| crystal | space group | case | method | ΔE vs. the undeformed cell [meV atom⁻¹] | average in-plane stress (tensile positive) [GPa] |
|---|---|---|---|---|---|
| Cr₃C₂N | P6̄2m | biaxial ε_∥ = -0.8%, (0001) plane | PET-MAD-S 1.6 (machine-learned potential) | 1.698 | -4.234 |